ordered Ba3Al0.5Ga0.5O5 [I-42m] | GGA-PBEsol | DOS near EF (about ±0.4 eV): 0.894 states/eV per atom | shear modulus (VRH average): 35.94 GPa | polycrystalline Young's modulus (Hill): 93.32 GPa | max. Γ phonon freq. (computed cell): 722.0 cm-1 | Ba3AlO5–Ba3GaO5 mixing energy (I4/mcm endmembers as reference): 0.476 meV/atom | ν (Hill average): 0.298
CaCu2O3 [Pmmn] | r²SCAN | DOS near EF (about ±0.4 eV): 0.278 states/eV per atom
WMo2Co2 [I4mm] | r²SCAN | DOS near EF (about ±0.4 eV): 0.605 states/eV per atom | spin polarization P close to the Fermi level: -35.86 % | largest on-site spin moment: 1.314 μB
NbPtPd4 [P2/m] | r²SCAN | DOS near EF (about ±0.4 eV): 0.647 states/eV per atom